DFT results

rhombohedral YAgSSe(10-11) (R-3m), thickness t = 11.2 Å / rev-vdW-DF2 / electron affinity: 4.11 eV
Zn2Al3 (P-3m1), (0001) surface, 11.5 Å film / PBEsol / work function φ: 4.01 eV